First-principles data

Within PET-OMat-S (machine-learned potential), Mg$_{2}$Y$_{3}$Al (space group P$\bar{3}$m1) (cell parameters taken from Mg$_{2}$Y$_{3}$In) is found to have an elastic modulus C$_{44}$ of 24.01 GPa, a Hill-averaged Poisson ratio of 0.226, a polycrystalline longitudinal sound velocity of 4.729 km/s, a polycrystalline transverse sound velocity of 2.813 km/s and a Θ$_{D}$ (elastic) of 309.1 K.
CrFBr2 (space group Immm) was studied in rev-vdW-DF2, where its density equals 4.458 g/cm³, its mean nearest-neighbour (NN) spacing equals 2.216 angstrom, its unit cell dimension a equals 3.579 angstrom, its unit-cell edge length b equals 3.868 angstrom, its c lattice constant equals 12.42 angstrom and its mean bond length between the Br site and its 2 nearest neighbours equals 2.499 angstrom.
Pb$_{2}$GeF$_{8}$ (space group C2/m) was studied in PBEsol (remark: doubtful), where its directionally averaged hole effective mass (harmonic mean) equals 1.660 m0.
Within HSE06, CSe$_{2}$ (space group Pa$\bar{3}$) (P = 1.5 GPa) is found to have a theoretical bandgap energy of 2.9 eV.
IrPb (space group Cmcm) was studied in SCAN, where its optical reflectance for 589 nm light equals 54.37 %, its real part of the complex refractive index at 589 nm equals 2.616, its k (589 nm) equals 3.140, its real part of the complex refractive index at 193 nm equals 1.216 and its k (193 nm) equals 2.316.
Within PET-OMat-S (machine-learned potential), LiCr2IO6 (space group R3) is found to have a volume per atom of 11 Å3/atom.
MoCu$_{3}$Te$_{4}$ (space group P$\bar{4}$3m) was studied in r2SCAN, where its volume per atom equals 26 Å3/atom.
La$_{3}$ScPt$_{4}$ (space group P4/mmm) was studied in SevenNet-0 (machine-learned potential), where its softest optical mode frequency at q = 0 (negative if unstable) equals 19.85 cm-1.
Within PET-OMat-S (machine-learned potential), WMo8 (space group I4/mmm) is found to have an elastic modulus C$_{44}$ of 98.84 GPa, a Hill-averaged Poisson ratio of 0.302, a polycrystalline longitudinal sound velocity of 6.045 km/s, a polycrystalline transverse sound velocity of 3.217 km/s and a Θ$_{D}$ (elastic) of 426.2 K.
Within LAK, Sr$_{3}$AsClBr$_{2}$ (space group P4/mmm) ((001) in-plane biaxial strain of +0.5%) is found to have a theoretical smallest valence-to-conduction band gap at the same k-point of 1.985 eV.
Ag$_{2}$FeGeSe$_{4}$ (space group Pmn2$_{1}$) was studied in PBEsol (remark: not the ground state), where its magnetic moment equals 0.5 μB/atom.
Within rVV10, C26H16Se2 (space group P2/c) is found to have an average electron effective mass of 2.02 m0.